Calculated properties

| Compound | System | Functional | Remark | E<sub>B</sub>(Mo 3d5/2) (E<sub>F</sub> = 0, calibrated to one experimental line) [eV] | ΔBE(Mo 3d5/2) vs. the substrate peak [eV] |
|---|---|---|---|---|---|
| bare Mo(110) | Mo atom (bonded to 2 O and 2 Cl, and to 2 Mo of the surface) of intact adsorbed MoO2Cl2, coverage 0.89 per nm² | RPBE ΔSCF on r2SCAN+rVV10 geometries | its lab check passed, but had no case like this; partly dissociated, with a bond stretched by over 18%; at best metastable, as a reacted form is lower; less sure for a transition metal in a compound | 228.08 | 0.18 |